Computed values

Formula  Symmetry  System  Functional  Result
tetragonal MoNiO6Sr2  -  -  Boltzmann equation in the hybrid HSE06  mean relative phonon linewidth at 300 K (HSE06) 3.9 %
CaO6V2  C2/m  temperature: 300  r²SCAN  κL along c at 300 K (r2SCAN-BTE) 3.27 W m-1 K-1
PtSn4  Ccce  -  the RPA on the rivals' mixture (on r²SCAN's orbitals)  E_RPA(compound) − E_RPA(competing phases) -35 meV atom⁻¹
Pr6Ni2N  C2/m  -  r²SCAN  ρ 6.82 g/cm3; formation energy with respect to competing phases 49 meV atom⁻¹; DOS at EF 0.88 per eV per atom